[r²SCAN+U] Ni3CrP4O16 (#6): N(EF) = 0.10 per eV per atom
[r²SCAN+U] Mn2AmCmO6 (#31): N(EF) = 0.032 per eV per atom
[r2SCAN] Pt3IrCa2Ge4 (#115): N(EF) = 0.31 per eV per atom
[r2SCAN] BaZn2Sn2 (I4/mmm): N(EF) = 0.28 per eV per atom
[r2SCAN] Zn4ScY5 (#47): N(EF) = 0.83 per eV per atom
[r2SCAN] Mo5WTa6 (#71): N(EF) = 0.64 per eV per atom
[r2SCAN] IrY2B6 (#55): N(EF) = 0.26 per eV per atom
[r2SCAN] Zr5Ge3N (#193): N(EF) = 0.39 per eV per atom
[r2SCAN] Ce2Si7 (#65): N(EF) = 0.76 per eV per atom
[r2SCAN] Au3Ge (#25): N(EF) = 0.35 per eV per atom
[r2SCAN] AuFeSc2C (#123): N(EF) = 0.30 per eV per atom
[r2SCAN] MgCuAu2 (P4/mmm): N(EF) = 0.29 per eV per atom
[r2SCAN] Ga3CuZr2 (#69): N(EF) = 0.34 per eV per atom
[r2SCAN] Pb4GaRb3 (#59): N(EF) = 0.32 per eV per atom
[r2SCAN] GaPd14Ge (#38): N(EF) = 1.04 per eV per atom
[r2SCAN] Au4Rb7H (#12): N(EF) = 0.51 per eV per atom
[r2SCAN] TiPdCu4 (F-43m): N(EF) = 0.33 per eV per atom
[r2SCAN] PdPt4Cu4 (I4/mmm): N(EF) = 0.57 per eV per atom
[r2SCAN] CaRu2P2 (I4/mmm): N(EF) = 0.25 per eV per atom
[r2SCAN] Li4Pd2TlGe (P-4m2): N(EF) = 0.34 per eV per atom
[r2SCAN] AuScSi (#189): N(EF) = 0.22 per eV per atom
[r2SCAN] Mo3VNb (#63): N(EF) = 0.57 per eV per atom
[r2SCAN] Mn2SrGe2 (#139): N(EF) = 0.18 per eV per atom
[r2SCAN] Ti3HfC2As2 (#156): N(EF) = 0.68 per eV per atom
[r2SCAN] Al7RhLa2 (#115): N(EF) = 0.34 per eV per atom
[r2SCAN] InZnHo (#194): N(EF) = 0.58 per eV per atom
[r2SCAN] Ir3Ni (#187): N(EF) = 1.10 per eV per atom
[r²SCAN+rVV10] Bi2Ga (#191): N(EF) = 0.47 per eV per atom
[r2SCAN] SrMg5In2 (Immm): N(EF) = 0.35 per eV per atom
[r2SCAN] Sc3HfRh2 (Pmc21): N(EF) = 0.85 per eV per atom
[r2SCAN] RuLaPN (#129): N(EF) = 0.30 per eV per atom
[r2SCAN] Sn3In4Ca2 (#12): N(EF) = 0.51 per eV per atom